First-principles data

crystal & space group & system & theory & closest chromium–phosphorus distance, charge state +1 [Å] & Cr off-site displacement, q = +1 [Å] & closest chromium–phosphorus distance, charge state 0 [Å] & Cr off-site displacement, q = 0 [Å] & closest chromium–phosphorus distance, charge state -1 [Å] & Cr off-site displacement, q = -1 [Å] \\
\hline
Ga3AlP4 & P-43m & Cr on Ga's site, an ordered alloy & DFT (r2SCAN) & 2.32 & 0.02 & 2.35 & 0.10 & 2.39 & 0.01 \\